B1 neptunium monosulfide(001) slab, film thickness 8.1 Å | PBEsol+SOC | net magnetization 1.74 μB per atom
CdF4Ni(100) slab (space group Cmmm), film thickness 10.4 Å | vdW-DF2 | max. atomic spin moment ms 1.698 μ_B
RbLi2YCl6 (space group R-3), neutral Y vacancy, 40-atom cell | r²SCAN | average outward displacement of the defect's nearest neighbors -0.199 Å | largest displacement magnitude among host-lattice atoms 0.280 Å
Ca2RhPd3Ge4 (space group P-4m2), neutral Pd vacancy (4-fold site), 40-atom cell | r²SCAN | average outward displacement of the defect's nearest neighbors -0.222 Å | largest displacement magnitude among host-lattice atoms 0.235 Å
RbNaMgO2, (001) film, about 9 Å thick (on the ordered crystal's own axes), with Cs for the outermost Rb | HSEsol+SOC | conduction band minimum below the vacuum level 1.16 eV
AlBa4Zn3 (space group Pmm2) | PET-OMat-S (machine-learned potential) | ΔHf -0.16 eV atom⁻¹
LiNbO3-type ZnGeO3 (space group R3c), Fe substituting for Ge, 1 in 8 | optPBE-vdW (remark: doubtful: it includes the strain energy of another functional's geometry) | substitution energy 1.56 eV
Ir2La5Sb (space group Fmmm) | HISS | density of states within about 0.4 eV of the Fermi energy 0.697 states/eV per atom